First-principles data

Q: What does r2SCAN+SOC give for a (11-20) slab of Hf6InN (R-3, No. 148) (4.2 Å thick layer)?
A: The density of states within about 0.2 eV of the Fermi level is 0.947 states/eV per atom.